SnZrS₂ (R3̄m, No. 166), at 1 GPa by LDA → atomic volume 21 Å^3/atom